First-principles data

Rh(acac)(CO)2 adsorbed on Rh(211) precovered with 7.9 NH per nm², 1.78 nm² cell, acac: acetylacetonate by rev-vdW-DF2 -> net charge of the adsorbed species by Bader analysis -0.56 e, work function change upon adsorption, ΔΦ 0.44 eV, wavenumber of the stiffest harmonic adsorbate mode 3100 cm-1
ZrCl4 adsorbed at the bare WC(0001) surface terminated by W atoms, coverage 1.14 per nm², intact by r²SCAN+rVV10 (remark: partly dissociated, with a bond stretched by over 18%; at best metastable, as a reacted form is lower in r2SCAN+rVV10) -> net charge of the adsorbed species by Bader partitioning -0.77 e, adsorption-induced work function change -0.35 eV
W(CO)6 adsorbed on amorphous HfO2 with 6.7 F per nm², coverage 0.84 per nm², intact by r²SCAN+rVV10 (remark: one small patch, and a learned potential made the glass; the surface is metastable, as it has a lower form) -> net charge of the adsorbed species by Bader partitioning 0.05 e, adsorption-induced change in vacuum level, ΔE_vac -0.64 eV
H2O adsorbed on ethylbenzene-precovered Mo(321) (1.2 PhEt/nm²), 1.67 nm² cell, PhEt: ethylbenzene by rev-vdW-DF2 -> net charge of the adsorbed species by Bader analysis -0.08 e, work function change upon adsorption, ΔΦ 0.01 eV, wavenumber of the stiffest harmonic adsorbate mode 3477 cm-1
SiCl4 adsorbed on Ni-terminated δ-Ni2Si(100) (axes b < a < c) precovered with 7.6 O per nm², 1.05 nm² cell by rev-vdW-DF2 (remark: the surface itself rearranges; the layer rearranges into a lower form than its reference; may include a further rebuilding of the surface) -> net charge of the adsorbed species by Bader analysis 0.12 e, work function change upon adsorption, ΔΦ -0.96 eV, wavenumber of the stiffest harmonic adsorbate mode 615 cm-1
N(CH3)2 adsorbed on the Si-terminated Mo3Si(110) surface pre-covered by 11.8 O nm⁻², 1.35 nm² cell by rev-vdW-DF2 (remark: the surface itself rearranges; the layer has a lower arrangement that the search missed) -> net charge of the adsorbed species by Bader analysis -0.61 e, work function change upon adsorption, ΔΦ -0.56 eV, wavenumber of the stiffest harmonic adsorbate mode 3073 cm-1
Al(C2H5)3 adsorbed on Al-terminated γ-TiAl(110) precovered with 6.6 C2H5 per nm², 1.37 nm² cell by rev-vdW-DF2 (remark: the surface itself rearranges; an adsorbed state may be short-lived; may include a further rebuilding of the surface) -> net charge of the adsorbed species by Bader analysis 0.00 e, work function change upon adsorption, ΔΦ 0.14 eV, wavenumber of the stiffest harmonic adsorbate mode 2989 cm-1
C2H6 on clean Ti(0001), coverage 0.84 per nm², intact by r²SCAN+rVV10 (remark: the slab's magnetism is unchecked; the slab's magnetism is probably much exaggerated; some Bader basins are ill defined) -> net charge of the adsorbed species by Bader partitioning -0.10 e
SiCl4 on Si-terminated TaSi2(10-12) with a preadsorbed CH3O density of 6.5 × 10¹⁴ cm⁻², 1.53 nm² cell by rev-vdW-DF2 -> net charge of the adsorbed species by Bader analysis 0.00 e, work function change upon adsorption, ΔΦ 0.06 eV, wavenumber of the stiffest harmonic adsorbate mode 594 cm-1
AsH3 on amorphous Al2O3 with fluorine at 7.2 per nm², coverage 0.90 per nm², intact by r²SCAN+rVV10 (remark: one small patch, and a learned potential made the glass; the surface is metastable, as it has a lower form) -> net charge of the adsorbed species by Bader partitioning 0.07 e, adsorption-induced change in vacuum level, ΔE_vac -0.83 eV
MeOH adsorbed on hydroxylated monoclinic ZrO2(001), with 7.5 bridging OH per nm², coverage 0.93 per nm², intact by r²SCAN+rVV10 -> net charge of the adsorbed species by Bader partitioning 0.02 e, adsorption-induced change in vacuum level, ΔE_vac -0.50 eV
CCHCHCHCHC on the Si/Ti-terminated C54 TiSi2(131) surface (a < b < c setting) by rev-vdW-DF2 -> net charge of the adsorbed species by Bader analysis -3.07 e, ΔΦ (after minus before adsorption) at one adsorbate per 1.11 nm² -0.04 eV, wavenumber of the stiffest harmonic adsorbate mode 3065 cm-1
Co(CO)3(NO) on Si-terminated CoSi2(111) with a preadsorbed CH3 density of 5.4 × 10¹⁴ cm⁻², 1.12 nm² cell by rev-vdW-DF2 (remark: the surface itself rearranges) -> net charge of the adsorbed species by Bader analysis -1.90 e, work function change upon adsorption, ΔΦ 0.87 eV, wavenumber of the stiffest harmonic adsorbate mode 2052 cm-1
ZrCp2Cl adsorbed on Si-terminated ZrSi2(021) (axes c < a < b) by rev-vdW-DF2 -> net charge of the adsorbed species by Bader analysis 0.20 e, ΔΦ (after minus before adsorption) at one adsorbate per 1.53 nm² -1.05 eV, wavenumber of the stiffest harmonic adsorbate mode 3156 cm-1
CH2CC/D0_23-ZrAl3(110) (Al-terminated) by rev-vdW-DF2 -> net charge of the adsorbed species by Bader analysis -2.35 e, ΔΦ (after minus before adsorption) at one adsorbate per 1.47 nm² -0.04 eV, wavenumber of the stiffest harmonic adsorbate mode 3041 cm-1
SiH3Cl adsorbed on Si-terminated NiSi2(111) precovered with 15.6 Si per nm², 1.15 nm² cell by rev-vdW-DF2 -> net charge of the adsorbed species by Bader analysis -0.04 e, work function change upon adsorption, ΔΦ -0.18 eV, wavenumber of the stiffest harmonic adsorbate mode 2192 cm-1
Ta(CH3OH)(CH3O)4(NH) on N-terminated ε-TaN(10-11) by rev-vdW-DF2 (remark: some starts fell apart, so it may be short-lived) -> net charge of the adsorbed species by Bader analysis -1.21 e, ΔΦ (after minus before adsorption) at one adsorbate per 1.96 nm² -1.19 eV, wavenumber of the stiffest harmonic adsorbate mode 3457 cm-1
Si2H6 adsorbed on Ni/Si-terminated NiSi(111) precovered with 1.9 (EtCp) per nm², 1.54 nm² cell by rev-vdW-DF2 -> net charge of the adsorbed species by Bader analysis -0.03 e, work function change upon adsorption, ΔΦ 0.07 eV, wavenumber of the stiffest harmonic adsorbate mode 2163 cm-1
CHC(CH)O adsorbed on Al/Ru-terminated RuAl(110) by rev-vdW-DF2 -> net charge of the adsorbed species by Bader analysis -1.35 e, ΔΦ (after minus before adsorption) at one adsorbate per 1.01 nm² 0.54 eV, wavenumber of the stiffest harmonic adsorbate mode 2933 cm-1
I(ads) on Ir(111) precovered with C5H5 at 1.9 groups/nm², 1.61 nm² cell by rev-vdW-DF2 (remark: the layer has a lower arrangement that the search missed) -> net charge of the adsorbed species by Bader analysis -0.03 e, work function change upon adsorption, ΔΦ -0.07 eV, wavenumber of the stiffest harmonic adsorbate mode 115 cm-1
cyclo-[CCHCHCHCHCH] on Si-terminated Mo5Si3(110) by rev-vdW-DF2 -> net charge of the adsorbed species by Bader analysis -0.39 e, ΔΦ (after minus before adsorption) at one adsorbate per 1.01 nm² -0.67 eV, wavenumber of the stiffest harmonic adsorbate mode 3095 cm-1
Si3H8 adsorbed on Co/Si-terminated CoSi(100) precovered with 1.9 ethylcyclopentadienyl groups per square nanometre, 1.56 nm² cell by rev-vdW-DF2 (remark: it may split as it lands) -> net charge of the adsorbed species by Bader analysis -0.11 e, work function change upon adsorption, ΔΦ 0.14 eV, wavenumber of the stiffest harmonic adsorbate mode 2183 cm-1
Ru(C2H5)Cp(CO)2 adsorbed on Ru(0001) precovered with 10.1 O per nm², 1.59 nm² cell by rev-vdW-DF2 -> net charge of the adsorbed species by Bader analysis -0.15 e
adsorbed Si3H8 on tetragonal MoSi2(112) (Si termination, 5.6 I/nm² preadsorbed), 1.24 nm² cell by rev-vdW-DF2 (remark: the surface itself rearranges; the search may have missed a lower arrangement of the layer) -> net charge of the adsorbed species by Bader analysis -0.04 e, work function change upon adsorption, ΔΦ 0.05 eV, wavenumber of the stiffest harmonic adsorbate mode 2169 cm-1